Computed values

Within HSE06 (partly with r2SCAN force constants) + T-matrix, a Be substitutional on In in ZB indium phosphide (q = -1) (remark: not checked against measurements; the defect's scattering is probably a little low; a weak resonance can come from the cell's size) is found to have a phonon frequency at the scattering resonance of 3.3 THz.
Within B2GP-PLYP-D3(BJ)//ωB97X-D3(BJ), gaseous BF (name: boron monofluoride) is found to have a vertical ionisation energy (VIE) of 10.97 eV and an IE_ad of 10.88 eV.
O-vacancy defect in an a-In-Ga-O film composition of In:Ga = 2:1 (atomic) (mean of the values at the individual sites) was studied in DD-PBE0 (remark: a learned potential made the glass; not checked against measurements), where its Ea,min (single vacancy hop, q = +2) equals 0.55 eV.
Within PBEsol, bcc calcium (structure optimized with r2SCAN) (remark: the lattice has imaginary phonons at 295 K in one or more functionals) is found to have an average carrier speed at the Fermi level of 3.89 ×10⁵ m/s.
B at an interstitial site in monoclinic hafnium oxide (charge +3, C1 symmetry, atom: the defect's B, with 4 O and 3 Hf as neighbours) was studied in r2SCAN (remark: the structure may be metastable in r2SCAN), where its largest eigenvalue of the on-site force-constant matrix (all other atoms held fixed) equals 41.1 eV/Å², its on-site IFC (intermediate axis, other atoms fixed) equals 34.5 eV/Å² and its lowest eigenvalue of the single-atom Hessian (all other atoms frozen) equals 16.0 eV/Å².
Within rev-vdW-DF2//r2SCAN+rVV10, aniline adsorbed on amorphous Al2O3 with 7.2 OH per nm² (not dissociated, surface concentration 0.90E14 cm-2) (remark: not checked against measurements; one small patch, and a learned potential made the glass; the surface is metastable, as it has a lower form) is found to have a binding energy to the surface (negative if bound) of -1.32 eV.
Se on Si's site in diamond cubic Si (space group Fd-3m) (net spin 1 μB at charge +1 and 0 μB at charge 0) was studied in DD-r2SCAN (remark: such barriers missed their lab check, and real ones can be far lower), where its Marcus activation energy for electron capture by the defect in charge state +1 equals 0.95 eV.
BaPd₂As₂ (space group P4/mmm, #123) (structure optimized with r2SCAN) was studied in PBEsol + Boltzmann transport with a constant mean free path (remark: the same calculation in r2SCAN missed its lab check), where its apparent carrier concentration from the magnitude of the mean Hall coefficient at 295 K equals 4.54 ×10²² cm⁻³ and its Hall mobility per nm of mean free path at 295 K equals 0.646 cm²/(V s).
Within HSE06+D3(BJ)//r2SCAN+rVV10, Cu_n (n = 2) on an α-cristobalite SiO₂(101) slab carrying 4.9 surface Si-CH₃ units per nm² (not reacted with the substrate) (remark: the same calculation in r2SCAN+rVV10 missed its lab check) is found to have an energy of the heaped or upright form less the flat-lying form of -0.40 eV.
Within r2SCAN+rVV10//rev-vdW-DF2, Si₃H₈* → SiH₃SiHSiH₃* + H* on the Ni/Si-terminated NiSi(010) surface (lattice parameters b < a < c) (remark: the same calculation in rev-vdW-DF2 missed its lab check; an adsorbate has partly split; further bonds break past the saddle) is found to have a reaction barrier measured from the adsorbed reactant of 0.22 eV.
The vacancy–H complex (v_{N}–Hᵢ) in disilicon dinitride oxide (space group Cmc2₁, #36) (charge -2, atom: O with 2 Si at 1.59 to 1.78 Å, 2.4 Å from the defect) was studied in PBEsol ΔSCF on r2SCAN geometries (remark: such values missed their lab check), where its EB(O 1s) − EB(O 1s, perfect crystal) equals -2.67 eV.
SiF₂(OH)⁻(g) → SiF₂⁻(g) + OH(g) was studied in ωB97M-V//ωB97X-D3(BJ) (remark: not checked against measurements), where its D(0 K) equals 5.16 eV.